We ran HSE06 on r2SCAN+rVV10 geometries on a substrate-free Hf0.5Zr0.5O2 film 3 cation layers thick, cut parallel to the (-111) plane of the monoclinic P21/c crystal (alternating Hf and Zr planes, bare surfaces) (remark: not checked against measurements; the k-mesh can miss a band edge) and found that its two-surface average ionization energy (IE) is 7.54 eV, its Eea averaged over the two sides is 2.28 eV and its calculated band-gap energy (counting any surface states) is 5.3 eV.